BaCa2MgSi2O8 (P-3), at 600 K; r²SCAN; cutoff frequency for 50% of the phonon heat transport: 89 1/cm; cutoff frequency for 90% of the phonon heat transport: 406 1/cm
AgPtF5 (C2/c); r²SCAN+SOC (remark: The undoped crystal's own electrons and holes change the coefficient by 10 μV/K or more up to 10²⁰ per cm³ at 600 K and up to 10²¹ at 900 K, and the second set's often at heavier doping and lower temperature too. Those values, of which some even have their sign reversed, hang on the gap, and on giving electrons and holes the same relaxation time. r2SCAN usually makes a gap too narrow. HSE06 gives these bands a gap of 1.82 eV; The holes are so heavy that they may hop rather than move in bands, which the calculation assumes); intrinsic charge-carrier density (n_i, 300 K): 1.9e+16 cm^-3; intrinsic charge-carrier density (n_i, 600 K): 9e+18 cm^-3; intrinsic charge-carrier density (n_i, 900 K): 8.2e+19 cm^-3
matlockite-type neodymium oxychloride; r²SCAN; root-mean-square displacement of Nd along one axis at 0 K: 0.032 Å; root-mean-square displacement of O along one axis at 0 K: 0.054 Å; root-mean-square displacement of Cl along one axis at 0 K: 0.057 Å
Ta3W (No. 71); PBEsol+SOC; intrinsic resistivity at 300 K: 12 micro-ohm cm
Zn2SiO5 (Imm2); r²SCAN; enthalpy of formation: -1.9 eV/atom
PrRuSi2 (No. 11); r²SCAN; percent change in lattice parameter a per 1% change in volume: 0.25; relative change in lattice constant b (%) for a volume expansion of 1%: 0.44; per cent change in c-axis length for a unit-cell volume change of 1 per cent: 0.31
Sc2CF2 (No. 166), temp. 300 K; r²SCAN+rVV10; median mean free path (MFP) of heat-conducting phonons: 39 nm; median v_g of heat-carrying phonons: 4.5 km/s; median relaxation time of heat-carrying phonons: 7.6 ps
MoAl3 (No. 12), electrons in the conduction band; r²SCAN+SOC (remark: The undoped crystal's own electrons and holes change the coefficient by 10 μV/K or more up to 10¹⁹ per cm³ at 300 K, up to 10²⁰ at 600 K and up to 10²⁰ at 900 K, and the second set's often at heavier doping and lower temperature too. Those values hang on the overlap, and on giving electrons and holes the same relaxation time. HSE06 gives these bands a gap of 0.09 eV); peak τ-scaled power factor σS²/τ at 300 K: 10 ×10¹⁰ W/(m K² s); peak τ-scaled power factor σS²/τ at 600 K: 28 ×10¹⁰ W/(m K² s); peak τ-scaled power factor σS²/τ at 900 K: 43 ×10¹⁰ W/(m K² s)
La3CoAlS7 (No. 173); r²SCAN; a-axis CTE at 300 K: 11.8 ×10⁻⁶ K⁻¹; b-axis CTE at 300 K: 11.8 ×10⁻⁶ K⁻¹; axial thermal expansivity α_c at 300 K: 5.4 ×10⁻⁶ K⁻¹
CrAsSe (No. 198), temp. 300 K; r²SCAN; cutoff frequency for 50% of the phonon heat transport: 66 1/cm; cutoff frequency for 90% of the phonon heat transport: 126 1/cm
InGaO2 (R-3m); HSE06+SOC; undoped electrical conductivity over relaxation time at 300 K: 3.2 ×10¹⁸ per Ω m s; undoped electrical conductivity over relaxation time at 600 K: 9.9 ×10¹⁸ per Ω m s; undoped electrical conductivity over relaxation time at 900 K: 17 ×10¹⁸ per Ω m s
Dy3CuSnSe7 (No. 173), temp. 600 K; r²SCAN; force from third-order IFCs as % of that from second-order IFCs at classical thermal displacements: 26; four-phonon percentage of the total scattering rate of heat-carrying phonons: 21; percentage of lattice thermal conductivity from wave-like tunnelling: 49
CaSn(PO4)2 (No. 12), p-type carriers; r²SCAN+SOC; peak τ-scaled power factor σS²/τ at 300 K: 14 ×10¹⁰ W/(m K² s); peak τ-scaled power factor σS²/τ at 600 K: 23 ×10¹⁰ W/(m K² s); peak τ-scaled power factor σS²/τ at 900 K: 26 ×10¹⁰ W/(m K² s)
PrSbO4 (No. 14), temp. 300 K; r²SCAN; force from third-order IFCs as % of that from second-order IFCs at classical thermal displacements: 14; four-phonon percentage of the total scattering rate of heat-carrying phonons: 12; percentage of lattice thermal conductivity from wave-like tunnelling: 11
CuScS2 (No. 156), p-type carriers; r²SCAN+SOC (remark: The undoped crystal's own electrons and holes change the coefficient by 10 μV/K or more up to 10¹⁸ per cm³ at 900 K, and the second set's often at heavier doping and lower temperature too. Those values hang on the gap, and on giving electrons and holes the same relaxation time. r2SCAN usually makes a gap too narrow. HSE06 gives these bands a gap of 1.89 eV); largest ratio of power factor to scattering time at 300 K with a thermopower of at least 100 μV/K in magnitude: 12 ×10¹⁰ W/(m K² s)
BaCeN2 (P63/mmc); r²SCAN; cell volume per atom: 18 Å^3/atom